Crystal & System & Functional & Remark & Result \\
\hline
aqueous cleavage of the Si-Si bond of SiHF-Si on an edge of a ten-atom silicon cage capped with H, as on a (100) face (a cluster model of silicon), by water (helped by NH$_3$) & 3 further explicit waters, etchant at 1 mol/L, associative path & ωB97M-V/C-PCM//B3LYP-D4 & this method missed its lab check & Gibbs free energy of association of the separated reactants into the reactant complex at 25 °C 26.2 kJ/mol; relative Gibbs energy of TS1 (Si-O bond forming and H transfer, 25 °C, separated reactants taken as zero) 33.5 kJ/mol; ΔG(INT1, adduct) at 25 °C relative to separated reactants 17.8 kJ/mol; second-intermediate free energy referenced to the free reactants (bond broken, entering group bonded to the centre, 25 °C) 22.8 kJ/mol; G$_{rel}$ of the 3rd TS (H transfer, T = 25 °C, zero at separated reactants) 29.3 kJ/mol; ΔG$_{PC}$ relative to isolated reactants (T = 25 °C) -56.6 kJ/mol \\
aqueous cleavage of the Si-Ge bond of SiH-Ge at a corner of a ten-atom cage cut from silicon and capped with H, as on a (111) face, with Si elsewhere (a cluster model of SiGe) by F⁻ & 3 further explicit waters, etchant at 1 mol/L, associative path & PBE0-D3(BJ)/SMD//B3LYP-D4 & this method missed its lab check & Gibbs free energy of association of the separated reactants into the reactant complex at 25 °C 31.0 kJ/mol; relative Gibbs energy of TS1 (Si-F formation, 25 °C, separated reactants taken as zero) 59.4 kJ/mol; ΔG(INT1, adduct) at 25 °C relative to separated reactants 49.0 kJ/mol; second-intermediate free energy referenced to the free reactants (bond broken, entering group bonded to the centre, 25 °C) 75.6 kJ/mol; G$_{rel}$ of intermediate 3 (bond cleaved, new substituent on the central atom, 25 °C, zero at isolated reactants) 93.8 kJ/mol; ΔG(isolated reactants → H-transfer TS4) at 25 °C 106.5 kJ/mol \\
reaction of H$_3$O⁺(aq) with the InN model cluster In(NH$_2$)$_2$(NH$_3$)-NHIn(NH$_2$)$_2$(NH$_3$) that hydrolyzes the In–N bond & 3 further explicit waters, etchant at 1 mol/L, hydrolysis & r²SCAN-D4/SMD//B3LYP-D4 & this method missed its lab check; includes the metal's uptake of water; the metal may hold too few waters; forms with a further bridge, which can be much lower, were left out & Gibbs free energy of association of the separated reactants into the reactant complex at 25 °C -359.5 kJ/mol; ΔG‡ (In–N cleavage, 25 °C, vs. separated reactants) -283.6 kJ/mol; ΔG$_{PC}$ relative to isolated reactants (T = 25 °C) -317.5 kJ/mol \\
the aqueous cleavage of the Ga-N bond of Ga(OH)2(H2O)-NHGa(OH)2(H2O) (a cluster model of GaN) by HCl & 3 further explicit waters, etchant at 1 mol/L, its parts already together, a path on which the metal first binds the new group & PBE0-D3(BJ)/SMD//B3LYP-D4 & this method missed its lab check; includes the metal's uptake of water; the metal may hold too few waters; forms with a further bridge, which can be much lower, were left out & Gibbs free energy of association of the separated reactants into the reactant complex at 25 °C -31.6 kJ/mol \\
B-O cleavage by aqueous HF$_2$⁻ etchant in a B(OH)$_2$-OSi(OH)$_3$ cluster model of BSG (borosilicate glass) & 4 further explicit waters, etchant at 1 mol/L, associative path & PBE0-D3(BJ)/SMD//B3LYP-D4 & this method missed its lab check & Gibbs free energy of association of the separated reactants into the reactant complex at 25 °C -3.1 kJ/mol; relative Gibbs energy of TS1 (B-F bond forming and H transfer, 25 °C, separated reactants taken as zero) 34.4 kJ/mol; free energy ΔG of the reaction intermediate referenced to infinitely separated reactants (adduct, 25 °C) 0.4 kJ/mol; relative Gibbs energy of TS2 (B-O cleavage and H transfer, 25 °C, separated reactants = 0) 31.5 kJ/mol; ΔG$_{PC}$ relative to isolated reactants (T = 25 °C) 8.0 kJ/mol \\
oxidation of the Si-H bond of Si(OH)-H on an edge of an H-saturated ten-atom Si cage, a cluster model of the (100) silicon face, by H$_2$O$_2$ in aqueous HCl & 3 further explicit waters, etchant at 1 mol/L, its parts already together, multistep oxidation & r²SCAN-D4/SMD//B3LYP-D4 & this method missed its lab check & Gibbs free energy of association of the separated reactants into the reactant complex at 25 °C 18.3 kJ/mol; relative Gibbs energy of TS1 (Si-O bond forming and H transfer, 25 °C, separated reactants taken as zero) 48.3 kJ/mol; ΔG(INT1, adduct) at 25 °C relative to separated reactants 44.9 kJ/mol; Gibbs energy ΔG of the 2nd intermediate (addition complex) relative to the infinitely separated reactants at 25 °C 48.4 kJ/mol; Gibbs energy of the third transition state relative to the separated reactants (H-O forms, Si-H breaks, O-O breaks and 2 H transfers, 25 °C) 77.5 kJ/mol; ΔG$_{PC}$ relative to isolated reactants (T = 25 °C) -430.4 kJ/mol \\
Si–N bond-breaking reaction of Si(OH)$_2$F-NHSiH$_3$ (a cluster representing silicon nitride) with HF and HCl in water & 3 further explicit waters, etchant at 1 mol/L, its parts already together, associative path & ωB97M-V/SMD//B3LYP-D4 & this method missed its lab check & Gibbs free energy of association of the separated reactants into the reactant complex at 25 °C 19.5 kJ/mol; relative Gibbs energy of TS1 (Si-F formation, 25 °C, separated reactants taken as zero) 29.9 kJ/mol; free energy ΔG of the reaction intermediate referenced to infinitely separated reactants (adduct, 25 °C) -25.5 kJ/mol; ΔG‡(TS2) with respect to the separated reactants for Si–N bond scission at 25 °C -15.8 kJ/mol; ΔG$_{PC}$ relative to isolated reactants (T = 25 °C) -67.8 kJ/mol \\
reaction SiH(SiH$_3$)$_2$-SiH$_3$ + H2O (Si-Si cleavage, aqueous, Si cluster model) & 6 further explicit waters, in pure water, associative path & ωB97M-V/SMD//B3LYP-D4 & this method missed its lab check & Gibbs free energy of association of the separated reactants into the reactant complex at 25 °C 20.8 kJ/mol; free energy ΔG of the reaction intermediate referenced to infinitely separated reactants (adduct, 25 °C) 109.7 kJ/mol; relative Gibbs free energy of transition state 2 at 25 °C (Si–Si bond cleavage and H transfer, separated reactants taken as zero) 140.2 kJ/mol; ΔG$_{PC}$ relative to isolated reactants (T = 25 °C) -29.4 kJ/mol \\
aqueous oxidation of the Si-H bond of Si(OSiH3)2(SiH3)-H (a cluster model of silicon's native oxide) by H2O2 with F⁻ & 3 further explicit waters, etchant at 1 mol/L, its parts already together, multistep oxidation & PBE0-D3(BJ)/SMD//B3LYP-D4 & this method missed its lab check & Gibbs free energy of association of the separated reactants into the reactant complex at 25 °C 33.7 kJ/mol; relative Gibbs energy of TS1 (Si-O bond forming and H transfer, 25 °C, separated reactants taken as zero) 52.8 kJ/mol; free energy ΔG of the reaction intermediate referenced to infinitely separated reactants (adduct, 25 °C) 44.5 kJ/mol; relative Gibbs energy of TS2 at 25 °C (forming H-O, breaking Si-H and O-O, transferring H, separated reactants = 0) 76.1 kJ/mol; ΔG$_{PC}$ relative to isolated reactants (T = 25 °C) -430.6 kJ/mol \\
Si–O bond breaking mediated by two HF in the SiO$_2$ model compound Si(OSiH$_3$)$_2$(OH)-OH in water & 3 further explicit waters, etchant at 1 mol/L, its parts already together, associative path & PBE0-D3(BJ)/SMD//B3LYP-D4 & this method missed its lab check & Gibbs free energy of association of the separated reactants into the reactant complex at 25 °C 22.6 kJ/mol; relative Gibbs energy of TS1 (Si-F bond forming and H transfer, 25 °C, separated reactants taken as zero) 65.2 kJ/mol; ΔG(INT1, adduct) at 25 °C relative to separated reactants 46.7 kJ/mol; Gibbs energy ΔG of the 2nd intermediate (addition complex) relative to the infinitely separated reactants at 25 °C 33.2 kJ/mol; ΔG(separated reactants → Si-O cleavage TS3) at 25 °C 42.8 kJ/mol; ΔG$_{PC}$ relative to isolated reactants (T = 25 °C) 6.4 kJ/mol \\
scission of the Si–P linkage in Si(OH)$_3$–PH$_2$ (cluster representing Si:P) by the OH⁻ anion in water & 3 further explicit waters, etchant at 1 mol/L, associative path & ωB97M-V/C-PCM//B3LYP-D4 & this method missed its lab check & Gibbs free energy of association of the separated reactants into the reactant complex at 25 °C -19.7 kJ/mol; relative Gibbs energy of TS1 (Si-O bond forming and H transfer, 25 °C, separated reactants taken as zero) 33.5 kJ/mol; ΔG(INT1, adduct) at 25 °C relative to separated reactants 6.3 kJ/mol; second-intermediate free energy referenced to the free reactants (bond broken, entering group bonded to the centre, 25 °C) -49.5 kJ/mol; G$_{rel}$ of the 3rd TS (H transfer, T = 25 °C, zero at separated reactants) -37.7 kJ/mol; ΔG$_{PC}$ relative to isolated reactants (T = 25 °C) -92.3 kJ/mol \\
aqueous-phase Si–N bond cleavage by H2O in the silicon nitride model cluster SiF$_3$-NHSiH$_3$ & no further explicit waters, etchant at 1 mol/L, associative path & ωB97M-V/SMD//B3LYP-D4 & this method missed its lab check & Gibbs free energy of association of the separated reactants into the reactant complex at 25 °C 13.8 kJ/mol; relative Gibbs energy of TS1 (Si-O bond forming and H transfer, 25 °C, separated reactants taken as zero) 105.2 kJ/mol; free energy ΔG of the reaction intermediate referenced to infinitely separated reactants (adduct, 25 °C) -24.3 kJ/mol; ΔG‡(TS2) with respect to the separated reactants for Si–N bond scission at 25 °C -5.7 kJ/mol; ΔG$_{PC}$ relative to isolated reactants (T = 25 °C) -15.6 kJ/mol \\
aqueous Si-Si cleavage reaction between HF and the Si(OH)$_3$-SiH$_2$SiH$_3$ cluster model of silicon & 3 further explicit waters, etchant at 1 mol/L, associative path & LC-ωPBE-D3(BJ)/SMD//B3LYP-D4 & this method missed its lab check & Gibbs free energy of association of the separated reactants into the reactant complex at 25 °C 19.3 kJ/mol; relative Gibbs energy of TS1 (Si-F formation, 25 °C, separated reactants taken as zero) 53.3 kJ/mol; ΔG(INT1, adduct) at 25 °C relative to separated reactants 38.6 kJ/mol; G(TS2) − G(separated reactants) for the Si–Si bond-breaking step at 25 °C 84.9 kJ/mol; second-intermediate free energy referenced to the free reactants (bond broken, entering group bonded to the centre, 25 °C) 66.8 kJ/mol; G$_{rel}$ of the 3rd TS (2 H transfers, T = 25 °C, separated reactants as reference) 65.3 kJ/mol \\
HF-assisted aqueous H$_2$O$_2$ oxidation of Si-H in the SiH$_2$(SiH$_3$)-H model cluster of silicon & 3 further explicit waters, etchant at 1 mol/L, its parts already together, multistep oxidation & r²SCAN-D4/SMD//B3LYP-D4 & this method missed its lab check & Gibbs free energy of association of the separated reactants into the reactant complex at 25 °C 27.2 kJ/mol; relative Gibbs free energy of TS1 (Si-F bond forming and 2 H transfers, 25 °C, separated reactants set to zero) 87.6 kJ/mol; free energy ΔG of the reaction intermediate referenced to infinitely separated reactants (adduct, 25 °C) 78.1 kJ/mol; relative Gibbs energy of TS2 at 25 °C (forming H-O, breaking Si-H and O-O, transferring H, separated reactants = 0) 105.3 kJ/mol; ΔG$_{PC}$ relative to isolated reactants (T = 25 °C) -394.7 kJ/mol \\
H$_3$PO$_4$-assisted Si-Ge hydrolysis step in aqueous etching of SiGe (modeled by the SiH(OH)$_2$-GeH$_3$ cluster) & 3 further explicit waters, etchant at 1 mol/L, associative path & r²SCAN-D4/SMD//B3LYP-D4 & this method missed its lab check & Gibbs free energy of association of the separated reactants into the reactant complex at 25 °C 15.0 kJ/mol; ΔG(INT1, adduct) at 25 °C relative to separated reactants 66.3 kJ/mol; ΔG‡(TS2) with respect to the separated reactants for Si–Ge bond scission at 25 °C 76.4 kJ/mol; second-intermediate free energy referenced to the free reactants (bond broken, entering group bonded to the centre, 25 °C) 49.3 kJ/mol; ΔG$_{PC}$ relative to isolated reactants (T = 25 °C) -78.0 kJ/mol \\
aqueous Si-Ge scission with the HF/H$_3$O⁺ pair as the etchant (SiH(GeH$_3$)$_2$-GeH$_3$ cluster for SiGe) & 3 further explicit waters, etchant at 1 mol/L, its parts already together, direct path with no adduct & ωB97M-V/SMD//B3LYP-D4 & this method missed its lab check & Gibbs free energy of association of the separated reactants into the reactant complex at 25 °C 31.9 kJ/mol; ΔG‡ relative to separated reactants (Si–F forming, Si–Ge breaking, 3 H transfers, 25 °C) 133.3 kJ/mol; ΔG$_{PC}$ relative to isolated reactants (T = 25 °C) -35.4 kJ/mol \\
wet-etch reaction in which aqueous HF$_2$⁻ breaks the Si-Si bond of silicon modeled as a SiF$_3$-Si(OH)$_3$ cluster & 3 further explicit waters, etchant at 1 mol/L, associative path & ωB97M-V/SMD//B3LYP-D4 & this method missed its lab check & Gibbs free energy of association of the separated reactants into the reactant complex at 25 °C 2.2 kJ/mol; ΔG(INT1, adduct) at 25 °C relative to separated reactants -22.5 kJ/mol; G$_{rel}$ of the second TS (H transfer and Si–F bond formation, 25 °C, zero at the isolated reactants) -6.5 kJ/mol; Gibbs energy ΔG of the 2nd intermediate (addition complex) relative to the infinitely separated reactants at 25 °C -16.7 kJ/mol; ΔG(TS3) vs. separated reactants, Si–Si bond breaking, T = 25 °C 26.3 kJ/mol; G$_{rel}$ of intermediate 3 (bond cleaved, new substituent on the central atom, 25 °C, zero at isolated reactants) 15.6 kJ/mol \\
HCl-induced splitting of Hf(OH)F$_2$-OHf(OH)$_3$ (HfO$_2$ model cluster) at its Hf–O bond under aqueous conditions & 3 further explicit waters, etchant at 1 mol/L, its parts already together, a path on which the metal first binds the new group & ωB97M-V/C-PCM//B3LYP-D4 & this method missed its lab check; includes the metal's uptake of water; the metal may hold too few waters; forms with a further bridge, which can be much lower, were left out & Gibbs free energy of association of the separated reactants into the reactant complex at 25 °C -159.5 kJ/mol; relative Gibbs energy of TS1 (Hf-Cl formation, 25 °C, separated reactants taken as zero) -143.3 kJ/mol; G(intermediate) − G(separated reactants) at 25 °C (bond intact, new non-aqua ligand on the metal) -218.9 kJ/mol; ΔG‡(TS2) with respect to the separated reactants for Hf–O bond scission at 25 °C -144.0 kJ/mol; ΔG$_{PC}$ relative to isolated reactants (T = 25 °C) -165.5 kJ/mol \\
aqueous cleavage of the Si-O bond of SiF-O at a corner of the prism Si6O9, on the edge between its two triangles, whose other corners bear H (a cluster model of SiO2) by acid hydrolysis with H3O⁺ & 3 further explicit waters, etchant at 1 mol/L, associative path & ωB97M-V/C-PCM//B3LYP-D4 & this method missed its lab check; probably too high, as the hydronium must stay beside the bond & Gibbs free energy of association of the separated reactants into the reactant complex at 25 °C 41.0 kJ/mol; relative Gibbs energy of TS1 (Si-O formation, 25 °C, separated reactants taken as zero) 86.2 kJ/mol; ΔG(INT1, adduct) at 25 °C relative to separated reactants 87.0 kJ/mol; relative free energy of TS2 at 25 °C (Si-O bond formation, separated reactants taken as zero) 102.5 kJ/mol; Gibbs energy ΔG of the 2nd intermediate (addition complex) relative to the infinitely separated reactants at 25 °C 99.1 kJ/mol; ΔG(INT3, adduct) vs. separated reactants at 25 °C 102.8 kJ/mol \\
aqueous reaction SiF$_3$-N(SiH$_3$)$_2$ + OH⁻ (Si–N scission, SiN_x cluster model) & 6 further explicit waters, etchant at 1 mol/L, associative path & ωB97M-V/SMD//B3LYP-D4 & this method missed its lab check & Gibbs free energy of association of the separated reactants into the reactant complex at 25 °C 28.7 kJ/mol; ΔG(INT1, adduct) at 25 °C relative to separated reactants -81.5 kJ/mol; Gibbs energy ΔG of the 2nd intermediate (addition complex) relative to the infinitely separated reactants at 25 °C -40.8 kJ/mol; G$_{rel}$ of the 3rd TS (3 H transfers, T = 25 °C, separated reactants as reference) -0.9 kJ/mol; ΔG(INT3, adduct) vs. separated reactants at 25 °C -65.2 kJ/mol; ΔG$_{PC}$ relative to isolated reactants (T = 25 °C) -98.1 kJ/mol \\
HF/H$_3$O⁺ etching step that cleaves the Si-H bond of Si(OH)$_3$-H in aqueous solution & 3 further explicit waters, etchant at 1 mol/L, its parts already together, associative path & ωB97M-V/SMD//B3LYP-D4 & this method missed its lab check & Gibbs free energy of association of the separated reactants into the reactant complex at 25 °C 25.3 kJ/mol; relative Gibbs energy of TS1 (Si-F bond forming and H transfer, 25 °C, separated reactants taken as zero) 61.6 kJ/mol; free energy ΔG of the reaction intermediate referenced to infinitely separated reactants (adduct, 25 °C) 47.7 kJ/mol; free energy of the Si–H cleavage/H-transfer transition state TS2 at 25 °C relative to the reactants at infinite separation 72.9 kJ/mol; ΔG$_{PC}$ relative to isolated reactants (T = 25 °C) -87.6 kJ/mol \\
the aqueous cleavage of the Ga-N bond of Ga(NH2)2(NH3)-NHGa(NH2)2(NH3) (a cluster model of GaN) by H2O2 (keeping its O-O bond) & 3 further explicit waters, etchant at 1 mol/L, a path on which the metal first binds the new group & ωB97M-V/SMD//B3LYP-D4 & this method missed its lab check; includes the metal's uptake of water; the metal may hold too few waters; forms with a further bridge, which can be much lower, were left out & Gibbs free energy of association of the separated reactants into the reactant complex at 25 °C -129.3 kJ/mol; relative Gibbs energy of TS1 (Ga-O formation, 25 °C, separated reactants taken as zero) -99.0 kJ/mol; G(intermediate) − G(separated reactants) at 25 °C (bond intact, new non-aqua ligand on the metal) -132.1 kJ/mol; ΔG‡(TS2) with respect to the separated reactants for Ga–N bond scission at 25 °C -87.2 kJ/mol; ΔG$_{PC}$ relative to isolated reactants (T = 25 °C) -136.6 kJ/mol \\
H$_3$PO$_4$-induced splitting of Si(OSiH$_3$)(OH)$_2$-OSiH$_3$ (SiO$_2$ model cluster) at its Si–O bond under aqueous conditions & 4 further explicit waters, etchant at 1 mol/L, associative path & r²SCAN-D4/SMD//B3LYP-D4 & this method missed its lab check & Gibbs free energy of association of the separated reactants into the reactant complex at 25 °C 9.2 kJ/mol; relative Gibbs energy of TS1 (Si-O formation, 25 °C, separated reactants taken as zero) 50.4 kJ/mol; ΔG(INT1, adduct) at 25 °C relative to separated reactants 44.0 kJ/mol; Gibbs energy ΔG of the 2nd intermediate (addition complex) relative to the infinitely separated reactants at 25 °C 65.9 kJ/mol; ΔG$_{PC}$ relative to isolated reactants (T = 25 °C) 22.3 kJ/mol \\
the aqueous cleavage of the Si-C bond of Si(OH)3-CH3 (a cluster model of a low-k organosilicate) by HF & 2 further explicit waters, etchant at 1 mol/L, associative path & ωB97M-V/SMD//B3LYP-D4 & this method missed its lab check & Gibbs free energy of association of the separated reactants into the reactant complex at 25 °C 22.3 kJ/mol; relative Gibbs free energy of TS1 (Si-F bond forming and 2 H transfers, 25 °C, separated reactants set to zero) 76.1 kJ/mol; free energy ΔG of the reaction intermediate referenced to infinitely separated reactants (adduct, 25 °C) 70.2 kJ/mol; G$_{rel}$(TS2) at 25 °C (Si–C bond rupture and H transfer, separated reactants = 0) 167.6 kJ/mol; ΔG$_{PC}$ relative to isolated reactants (T = 25 °C) -93.7 kJ/mol \\